- Hf-Mn-Fe compound Hf4MnFe3 (P4/mmm), at 2 GPa: DFT-r2SCAN change in volume -1.136 %
- Ti3Nb4N7 (titanium niobium nitride) (R-3m), at 6 GPa: DFT-r2SCAN change in volume -1.849 %
- As2SSe2 (R-3m), at 8 GPa: r2SCAN+D3(BJ) change in volume -11.94 %
- beta-KrF2 (P42/mnm), at 8 GPa: HSE06+D3 change in volume -24.67 %
- V5Te4 (vanadium telluride) (I4/m), at 6 GPa: DFT-r2SCAN (remark: doubtful: the run may have ended in a false, metastable or unconverged electronic or spin state) change in volume -16.67 %
- Pt5ZnP (platinum zinc phosphide) (P4/mmm), at 2.5 GPa: DFT-r2SCAN change in volume -1.034 %
- Cr1 Se4 Te2 W2 (P3m1), at 4 GPa: r2SCAN+rVV10 change in volume -7.477 %
- bismuth trifluoride (P63/mmc), at 10 GPa: DFT-HSE06 change in volume -6.575 %
- Fe-Pt-Ni compound Fe4Pt5Ni (P4/mmm), at 1.5 GPa: DFT-r2SCAN change in volume -0.648 %
- Ti5Te4 (titanium telluride) (I4/m), at 0.5 GPa: DFT-r2SCAN change in volume -0.708 %
- Ca-In-Sn compound CaInSn (P63/mmc), at 1 GPa: DFT-r2SCAN change in volume -2.254 %
- ScInS2 (scandium indium sulfide) (R3m), at 2 GPa: DFT-HSE06 change in volume -3.656 %
- MgCdZn5O7 (magnesium cadmium zinc oxide) (R3m), at 10 GPa: DFT-r2SCAN change in volume -6.119 %
- Nb5Si3 (I4/mcm), at 8 GPa: DFT-r2SCAN change in volume -3.570 %
- C3H12GaN (R3m), at 8 GPa: HSE06+D3 change in volume -27.37 %
- C1 N4 Ta5 (R-3m), at 6 GPa: DFT-r2SCAN change in volume -1.716 %
- Mg-Pr-Y compound Mg5PrY2 (I4/mmm), at 4.5 GPa: DFT-PBEsol change in volume -8.859 %
- Al5 As4 In2 P3 (R3m), at 3 GPa: DFT-r2SCAN change in volume -3.610 %
- Ba-Co-Ga compound BaCoGa6 (P4/mmm), at 15 GPa: DFT-r2SCAN change in volume -13.59 %
- C1 Ge2 Si1 (R-3m), at 1 GPa: r2SCAN+rVV10 change in volume -1.063 %
- titanium dioxide (P63/mmc), at 8 GPa: DFT-PBEsol change in volume -6.984 %
- Ti-Nb-Cu compound Ti2NbCu12 (I4/m), at 10 GPa: DFT-r2SCAN change in volume -5.259 %
- SnY4S7 (tin yttrium sulfide) (P-3m1), at 1.5 GPa: r2SCAN+rVV10 change in volume -3.618 %
- Cd2 Se3 Te2 Zn3 (R3m), at 0.5 GPa: DFT-HSE06 change in volume -0.969 %
- scheelite-type strontium molybdate, at 4 GPa: DFT-HSE06 change in volume -5.053 %
- RuCoNi2Si8 (ruthenium cobalt nickel silicide) (R-3m), at 3 GPa: DFT-r2SCAN change in volume -1.566 %
- Pt-Cu compound Pt3Cu2 (R-3m), at 5 GPa: DFT-r2SCAN change in volume -2.064 %
- BaAgAlF6 (P312), at 3 GPa: DFT-r2SCAN change in volume -5.034 %
- KNaAl2Ge2 (potassium sodium aluminum germanide) (P4mm), at 6 GPa: DFT-PBEsol change in volume -13.24 %
- As1 Ga1 In1 Sb1 (P4/mmm), at 0.5 GPa: DFT-r2SCAN change in volume -0.737 %
- La2MoO6 (I-42m), at 12 GPa: DFT-r2SCAN change in volume -8.851 %
- Pt-Au compound Pt2Au3 (R-3m), at 2 GPa: DFT-r2SCAN change in volume -0.979 %